[HSE06 on r2SCAN geometries] a-InGaZnO₄ (cooling rate 270 K/ps), H atom (neighbours Ga at 1.62 Å (which has 3 O), In at 1.92 Å (4 O); nearest O at 2.53 and 2.53 Å) at an O vacancy holding one H (charge -1; as H on metal; the missing O was bonded to 1 In, 1 Ga and 2 Zn; nearest metals Zn at 1.7 Å, Zn at 1.8 Å, Ga at 1.8 Å, In at 2.6 Å and Zn at 3.3 Å) (remark: such values missed their lab check, which had only other elements; a learned potential made the glass; it may ionize in a larger cell; metals trap two of the electrons, and in HSE06 such forms are almost never as stable as charge +1): ²H quadrupole coupling C_Q (eQV_zz/h) = 0.094 MHz, quadrupole asymmetry parameter η = 0.09